- In2CuSe3Cl in P1, neutral indium vacancy (V(In)) (site 2 of 2), 35 atoms per supercell: DFT-LDA cell spin magnetic moment 1 μB, max. atomic spin moment ms 0.470 μB
- silver aluminum oxide AgAlO2 in Pna21, selenium substitutional on silver (Se(Ag)), 1 out of 8: r2SCAN meta-GGA cell spin magnetic moment 1 μB, max. atomic spin moment ms 0.364 μB
- CuMn2As2O8 in P-1, neutral oxygen vacancy (V(O)) (site 2 of 4), 26 atoms per supercell: vdW-DF2 cell spin magnetic moment 18 μB, max. atomic spin moment ms 4.368 μB
- ZrSiO4 in I41/amd, Zn substituting for Zr, 1 in 6: r2SCAN meta-GGA cell spin magnetic moment 1.998 μB, max. atomic spin moment ms 0.170 μB